{"formula": "Sr2CuSi", "sg": "R3m", "xc": "MS-B86bl", "electronic density of states near the Fermi level (within about 0.2 eV) [states/eV per atom]": 0.670, "avg. Fermi velocity v_F [10⁵ m/s]": 3.434}
{"formula": "Cu5Sb", "case": "(010) surface slab, ~8 Å thick, outermost Sb replaced by Pb", "xc": "HSE06", "remark": "doubtful", "electronic density of states near the Fermi level (within about 0.2 eV) [states/eV per atom]": 0.240}
{"formula": "(11-20) Ag4Al3 surface", "sg": "R-3m, no. 166", "case": "film thickness 5.8 Å", "xc": "SCAN+rVV10", "remark": "doubtful", "electronic density of states near the Fermi level (within about 0.2 eV) [states/eV per atom]": 0.283}
{"formula": "Au2Cu3Al2", "case": "(001) surface slab, ~13 Å thick, indexed on the ordered crystal's axes", "xc": "r2SCAN", "electronic density of states near the Fermi level (within about 0.2 eV) [states/eV per atom]": 0.359}